formula	case	method	remark	layer-resolved CBM weight (layer 5, numbered bottom to top) [%]	layer-resolved CBM weight (layer 6, numbered bottom to top) [%]
a 6-layer stack of WSe2 in AbA BcB CaC BcB AbA BcB stacking	sites lettered from the bottom, anions in capitals	r2SCAN+rVV10	not checked against measurements	30	10
6-layer stack of BN in Ab Bc Ca Bc Ca Bc stacking	registry given bottom first, anions in caps	r2SCAN+rVV10	not checked against measurements	11	1